Computed values

| Crystal | Space group | System | Theory | Remark | Largest ratio of power factor to scattering time at 300 K [×10¹⁰ W/(m K² s)] | Largest ratio of power factor to scattering time at 600 K [×10¹⁰ W/(m K² s)] | Largest ratio of power factor to scattering time at 900 K [×10¹⁰ W/(m K² s)] |
|---|---|---|---|---|---|---|---|
| CuIrSiS4 | Imma | holes | r²SCAN + SOC | The undoped crystal's own electrons and holes change the coefficient by 10 μV/K or more up to 10¹⁸ per cm³ at 900 K, and the second set's often at heavier doping and lower temperature too. Those values hang on the gap, and on giving electrons and holes the same relaxation time. r2SCAN usually makes a gap too narrow. HSE06 gives these bands a gap of 2.05 eV | 30 | 50 | 55 |